rev-vdW-DF2 predicts that the bond scission of adsorbed CH₃C(CH₂)(CH₃)NH₂ that gives CH₃C(CH)(CH₃)NH₂* and H* on rhodium (111) (remark: this method missed its lab check) has an activation barrier from the adsorbed reactant of 0.33 eV.
rev-vdW-DF2 predicts that the reaction W((CH3)3CN)2* → W(CH3C(CH2)(CH3)N)((CH3)3CN)* + H* on W(110) (remark: this method missed its lab check) has an activation barrier from the adsorbed reactant of 0.68 eV.
rev-vdW-DF2 predicts that the elementary step CHOH* + * → HCO* + H* on θ-CuAl₂(001) with Al termination (remark: this method missed its lab check) has an activation barrier from the adsorbed reactant of 0.75 eV.
RPBE//rev-vdW-DF2 gives the dissociation of adsorbed SiFI into adsorbed SiI and F on Si/Ti-terminated C54 TiSi₂(131) (a < b < c setting) an activation barrier from the adsorbed reactant of 0.12 eV.
optB88-vdW//rev-vdW-DF2 gives the reaction CH3CHCHC* → CH3CCHC* + H* on Ru(10-11) (remark: the same calculation in rev-vdW-DF2 missed its lab check) an activation barrier from the adsorbed reactant of 0.45 eV.
rev-vdW-DF2 gives dissociation of adsorbed SiHF into adsorbed SiH and an adsorbed F atom on Si-terminated IrSi(011) (axes b < a < c) (remark: this method missed its lab check) an activation barrier from the adsorbed reactant of 0.39 eV.
RPBE//rev-vdW-DF2 predicts that the decomposition of the MoI adsorbate to Mo and I adatoms on molybdenum (321) has an activation barrier from the adsorbed reactant of 0.21 eV.
RPBE//rev-vdW-DF2 predicts that Mo(NH)(CO)₃* → Mo(CO)₃* + NH* on the Mo/N-terminated β-Mo₂N(001) surface has an activation barrier from the adsorbed reactant of 0.61 eV.
RPBE//rev-vdW-DF2 predicts that the surface reaction CH₃C(CH₃)NC(CH₃)(O)O_ads → CH₃C(CH₃)N_ads + CH₃C(O)O_ads over Cu(111) has an activation barrier from the adsorbed reactant of 0.23 eV.
r2SCAN+rVV10//rev-vdW-DF2 predicts that the reaction HF* → F* + H* on Ni-terminated δ-Ni2Si(100) (axes b < a < c) (remark: the same calculation in rev-vdW-DF2 missed its lab check) has an activation barrier from the adsorbed reactant of 0.53 eV and an energy of the transition state relative to the gas-phase reactant of 0.13 eV.
RPBE//rev-vdW-DF2 gives the reaction SiClI3* → SiClI2* + I* on Co/Si-terminated CoSi(100) (remark: an adsorbate has partly split) an activation barrier from the adsorbed reactant of 0.03 eV.
RPBE//rev-vdW-DF2 predicts that CH₃NH₂* dissociation to CH₃NH* + H* on the RhAl(110) surface exposing both Al and Rh has an activation barrier from the adsorbed reactant of 1.19 eV and an energy of the transition state relative to the gas-phase reactant of 0.70 eV.
rev-vdW-DF2 predicts that the reaction Ni(iPr-amd)2* → Ni(CH3CH(CH3)NC(CH3)NC(CH3)CH3)(iPr-amd)* + H* on Al/Ni-terminated NiAl(110) precovered with 0.6 iPr-amd per nm² (1.64 nm² cell, iPr-amd: N,N'-diisopropylacetamidinate) (remark: this method missed its lab check on clean surfaces' barriers) has an activation barrier from the adsorbed reactant of 1.13 eV and an energy of the transition state relative to the gas-phase reactant of 0.03 eV.
r2SCAN+rVV10//rev-vdW-DF2 gives the elementary step SiFN(CH₃)₂* + * → N(CH₃)₂* + SiF* on Si-terminated NbSi₂(101̄2) (remark: the same calculation in rev-vdW-DF2 missed its lab check; the barrier may be too low, as DFT didn't follow the whole path) an activation barrier from the adsorbed reactant of 0.41 eV.
RPBE//rev-vdW-DF2 predicts that the reaction Ir(MeCp)(chd)* → Ir(cyclo[C(CH2)CHCHCHCH])(chd)* + H* on Ir(111) precovered with 7.4 O per nm² (1.61 nm² cell, chd: 1,3-cyclohexadiene) (remark: an adsorbed state may be short-lived; the barrier may be too high, as the path starts above the reactants' lowest state; the reactant is unbound in this method, so this means little) has an activation barrier from the adsorbed reactant of 1.17 eV.
optB88-vdW//rev-vdW-DF2 gives the reaction AlH3(N(CH3)3)* → AlH2(N(CH3)3)* + H* on Al-terminated Al3Ta(110) (remark: the same calculation in rev-vdW-DF2 missed its lab check; the saddle is mainly another motion than the bond's breaking; the top lies below the separated reactants or products) an activation barrier from the adsorbed reactant of 0.13 eV and an energy of the transition state relative to the gas-phase reactant of -1.40 eV.
r2SCAN+rVV10//rev-vdW-DF2 predicts that the reaction CNH* → NH* + C* on Si-terminated NiSi2(111) (remark: the same calculation in rev-vdW-DF2 missed its lab check; the surface itself rearranges) has an activation barrier from the adsorbed reactant of 1.88 eV.
r2SCAN+rVV10//rev-vdW-DF2 predicts that splitting of chemisorbed CH₂NHC into adsorbed CH₂NC and a hydrogen adatom on Si-terminated CoSi₂(111) (remark: the same calculation in rev-vdW-DF2 missed its lab check) has an activation barrier from the adsorbed reactant of 1.46 eV.
r2SCAN+rVV10//rev-vdW-DF2 predicts that the bond scission of adsorbed HCN that gives CN* and H* on nickel (111) (remark: the same calculation in rev-vdW-DF2 missed its lab check) has an activation barrier from the adsorbed reactant of 1.04 eV and an energy of the transition state relative to the gas-phase reactant of -0.88 eV.
r2SCAN+rVV10//rev-vdW-DF2 gives the dissociation of adsorbed SiH₃CH₃ into adsorbed SiH₂CH₃ and H on F-covered, Si-terminated tetragonal MoSi₂(112) (14.5 F nm⁻²) (lateral cell area: 1.24 nm²) (remark: the same calculation in rev-vdW-DF2 missed its lab check on clean surfaces' barriers; the surface itself rearranges; the layer has a lower arrangement that the search missed; the layer rearranges into a higher form than its reference, and a lower one may exist; may include a further rebuilding of the surface) an activation barrier from the adsorbed reactant of 0.78 eV and a reverse activation barrier from the separately adsorbed products of 0.88 eV.
optB88-vdW//rev-vdW-DF2 gives the reaction Ni(dmap)2* → Ni(dmap)* + dmap* on Ni/Si-terminated NiSi(111) (dmap: 1-dimethylamino-2-propoxide) (remark: the same calculation in rev-vdW-DF2 missed its lab check; the surface itself rearranges; DFT didn't follow the whole path) an activation barrier from the adsorbed reactant of 0.23 eV and an energy of the transition state relative to the gas-phase reactant of -2.56 eV.
RPBE//rev-vdW-DF2 predicts that the reaction Sc(MeCp)3* → Sc(MeCp)2* + (MeCp)* on Al/Sc-terminated Al3Sc(111) (remark: only an estimate, as no saddle converged) has an activation barrier from the adsorbed reactant of 1.33 eV and an energy of the transition state relative to the gas-phase reactant of 1.20 eV.
r2SCAN+rVV10//rev-vdW-DF2 gives the formation of Al(N(CH₃)₂)I* and I* from Al(N(CH₃)₂)I2* on the Al₃Ti(110) surface terminated by aluminum (remark: the same calculation in rev-vdW-DF2 missed its lab check) an activation barrier from the adsorbed reactant of 0.06 eV and an energy of the transition state relative to the gas-phase reactant of -2.74 eV.
rev-vdW-DF2 gives the reaction Ta((CH3)3CN)(N(CH3)2)2(NH)* → Ta((CH3)3CN)(HN(CH3)2)(N(CH3)2)N* on N-terminated ε-TaN(10-11) (remark: this method missed its lab check) an activation barrier from the adsorbed reactant of 1.13 eV.